Calculated properties

- SnFe3Ta2 (P6_3/mmc, hexagonal), Ga substituting for Sn, 1 out of 6: GGA-PBEsol mean density of states in a window of roughly ±0.4 eV centred on E_F 0.989 states/eV per atom, degree of spin polarisation around E_F 2.92 %, total magnetic moment per cell 27.1 Bohr magnetons, largest local magnetic moment (spin contribution) 1.558 Bohr magnetons